Computed values

When a Zn atom (bonded to 4 O; to 5 O without the defect; 2.54 Å from the defect) at interstitial H (charge +1; as a hydroxyl; nearest metals Zn at 2.3 Å, Ga at 2.4 Å, Zn at 2.5 Å, Ga at 2.6 Å and Zn at 3.1 Å) in amorphous indium gallium zinc oxide with an atomic ratio of In:Ga:Zn = 1:1:4 is calculated with DFT (r2SCAN) (remark: such values missed their lab check; a learned potential made the glass; includes a lasting rearrangement of the glass), the ⁶⁷Zn quadrupolar coupling constant C_Q is 19.0 MHz and the asymmetry parameter η of the electric field gradient tensor is 0.73.